First-principles data

Formula  Symmetry  System  Method  Result
calcite-type VBO3  R-3c  spins alternating (0001) planes  GGA-PBE  largest on-site spin moment 1.509 μ_B; relative energy vs. FM start 98.24 meV per V atom
beryllium chloride  Fm3̄m  -  HSE06@PBE  theoretical band gap 3.2 eV
spinel Y₂CdSe₄  -  -  r²SCAN  VRH Poisson's ratio 0.348; longitudinal sound speed in the polycrystalline material 4.119 km s⁻¹; transverse elastic wave velocity in the polycrystal 1.990 km s⁻¹; Debye temperature (elastic) 217.1 K
Ga₃AlSb₄  P4̄3m  -  LAK  theoretical band gap 0.7 eV